crystal	system	method	remark	result
clean Cu(111)	reaction Ru(tmm)(CO)3 → Ru(tmm)(CO)2* + CO* (Ru(tmm)(CO)3 = tricarbonyl(trimethylenemethane)ruthenium) at a full inhibitor layer of 1,2,4-triazole (bound by triazole → C2H2N3* + ½ H2; 5.4 per nm²), simulation cell cross-section 1.48 nm²	r²SCAN+rVV10	not checked against measurements; the inhibitors move aside, over an unknown barrier	ΔE, separated reactants → adsorbed products -0.36 eV
amorphous Ta2O5 at an OH density of 4.7 per nm² on which Ru(dmpd)2 has reacted with a surface O-H* to give O-Ru(dmpd)* and Hdmpd	reaction Ru(dmpd)* + H2 → RuH(dmpd)* + H* (with that H on an atom that held the fragment), surface cell area 1.27 nm², p = 10 Pa	transition-state theory on optB88-vdW//r²SCAN+rVV10	not checked against measurements; a lower path may exist; an unconfirmed saddle; one patch of a glass that a learned potential made; the adsorbed and transition states count from slightly different forms of the surface; the precursor's own reaction is doubtful; the product can fall back, so it assumes a further step that takes 1 s; the slab has a lower form; with estimated vibrations	log10(r_net / s⁻¹) per site at 150 °C, competing reactions neglected -20.4; log10(r_net / s⁻¹) per site at 250 °C, competing reactions neglected -18.5; log10(r_net / s⁻¹) per site at 350 °C, competing reactions neglected -17.1; log10(r_net / s⁻¹) per site at 450 °C, competing reactions neglected -16.1
bare Mo(110) versus bare amorphous HfO2	initial uptake of bis(ethylbenzene)molybdenum with no inhibitor, precursor at 10 Pa	transition-state theory on r²SCAN+rVV10 (no better than guessing on published processes)	this method missed its lab check on sticking probabilities; first steps on ideal surfaces, not a film's selectivity; one patch of a glass that a learned potential made; this approach missed its lab check on selectivity; uptake on Mo(110) may be too high; uptake on bare HfO2 is rough	lg of the Mo(110)/bare HfO2 uptake rate ratio at 250 °C 8.3; lg of the Mo(110)/bare HfO2 uptake rate ratio at 350 °C 8.0
clean Ru(0001)	reaction [C5H14NSi]* + Cu(hfac)2 → hfac* + [C5H14NSi]Cu(hfac)* (Cu(hfac)2 = bis(hexafluoroacetylacetonato)copper) at a full inhibitor layer of (dimethylamino)trimethylsilane (bound by SiMe3(NMe2) → SiC5H14N* + ½ H2; 1.9 per nm²), surface cell area 1.57 nm², p = 10 Pa	transition-state theory on rev-vdW-DF2//r²SCAN+rVV10	not checked against measurements; from a constrained structure, not a true saddle; the adsorbed precursor is ionized, so this holds only at about one per cell; the product can fall back, so it assumes a further step that takes 1 s; with estimated vibrations	log10(r_net / s⁻¹) per site at 150 °C, competing reactions neglected -1.3; log10(r_net / s⁻¹) per site at 250 °C, competing reactions neglected -3.4; log10(r_net / s⁻¹) per site at 350 °C, competing reactions neglected -5.7
amorphous HfO2 with 6.7 OH/nm²	reaction O-H* + Ge2H6 → O-GeH3* + GeH4, simulation cell cross-section 1.19 nm²	rev-vdW-DF2//r²SCAN+rVV10	not checked against measurements; one patch of a glass that a learned potential made	ΔE, separated reactants → adsorbed products -0.26 eV; ΔE_rxn (separated reactants → separated products) 0.09 eV; energy required to desorb the gaseous product 0.34 eV
amorphous SiO2 with 4.1 OH/nm²	reaction Ru(tmm)(CO)3 → Ru(tmm)(CO)2* + CO (Ru(tmm)(CO)3 = tricarbonyl(trimethylenemethane)ruthenium) at a full inhibitor layer of (dimethylamino)dimethyl(octyl)silane (bound by SiMe2(nOct)(NMe2) + H* → SiC10H23* + C2H7N; 2.8 per nm²), less one molecule per cell,, simulation cell cross-section 1.45 nm²	HSE06-D3(BJ)//r²SCAN+rVV10	not checked against measurements; one patch of a glass that a learned potential made; the reference layer relaxed to a lower form; the slab has a lower form	ΔE, separated reactants → adsorbed products 0.87 eV
a-Al2O3 (7.2 OH/nm²) bearing O-Ru(EtCp)* formed by O-H* + Ru(EtCp)(dmpd) → O-Ru(EtCp)* + Hdmpd	reaction Ru(EtCp)* + H2 → RuH(EtCp)* + H* (with that H on an atom that held the fragment), surface cell area 1.11 nm², p = 10 Pa	transition-state theory on ωB97M-V//r²SCAN+rVV10	not checked against measurements; one patch of a glass that a learned potential made; the slab has a lower form	lg(k_rev/s⁻¹), T = 250 °C 6.8
clean W(110)	reaction Hf(NMe2)4 → C8H23HfN4* + H* (by C-H scission; Hf(NMe2)4 = tetrakis(dimethylamido)hafnium) at a full inhibitor layer of benzoic acid (bound by PhCOOH → C7H5O2* + ½ H2; 2.0 per nm²), less one molecule per cell,, surface cell area 1.48 nm², p = 10 Pa	transition-state theory on r²SCAN+rVV10	not checked against measurements; assumes that the H is carried off; with estimated vibrations	log10(r_net / s⁻¹) per site at 150 °C, competing reactions neglected 4.1; log10(r_net / s⁻¹) per site at 250 °C, competing reactions neglected 4.1; log10(r_net / s⁻¹) per site at 350 °C, competing reactions neglected 4.0
O-covered TiN(111) (1 ML O in the sites the next N layer would occupy), 1/3 of the O carrying H	tetrakis(tert-butoxo)hafnium adsorbed, simulation cell cross-section 1.62 nm²	optB88-vdW//r²SCAN+rVV10	not checked against measurements; a lower, reacted state exists	adsorption energy for molecular (undissociated) adsorption, negative if favourable -1.79 eV
amorphous Si3N4 with 4.3×10¹⁴ cm⁻² NH2 and 4.3×10¹⁴ cm⁻² NH	reaction [C6H5O]* + HfCl4 → Cl* + [C6H5O]HfCl3 at a full inhibitor layer of phenol (bound by phenol → C6H5O* + H*; 1.7 per nm²), less one molecule per cell,, simulation cell cross-section 1.16 nm²	HSE06-D3(BJ)//r²SCAN+rVV10	not checked against measurements; an unconfirmed saddle; its edge-sharing tetrahedra may be unusually reactive; one patch of a glass that a learned potential made; the slab has a lower form	ΔETS (vs. separated reactants) 0.11 eV; ΔE‡ (from the adsorbed state) 2.35 eV
amorphous MoO3 with 4.1 × 10¹⁴ OH/cm² (model of Mo native oxide)	reaction MoCp2H2 → MoH(C5H5)2* + H* (MoCp2H2 = bis(cyclopentadienyl)dihydridomolybdenum), surface cell area 1.46 nm², p = 10 Pa	transition-state theory on rev-vdW-DF2//r²SCAN+rVV10	this method missed its lab check on sticking probabilities; one patch of a glass that a learned potential made; the path was followed in a higher electronic state	log10(k/s⁻¹) from the adsorbed state at 250 °C 5.1
4H-SiC(0001) slab with every top-layer silicon atom terminated by one OH group	reaction O-H* + RuCp2 → O-Ru(C5H5)* + CpH (RuCp2 = bis(cyclopentadienyl)ruthenium), simulation cell cross-section 0.98 nm²	r²SCAN+rVV10	not checked against measurements; on the hexagonally stacked one of this polytype's two terraces	ΔE, separated reactants → adsorbed products 1.19 eV; ΔE_rxn (separated reactants → separated products) 1.58 eV; energy required to desorb the gaseous product 0.39 eV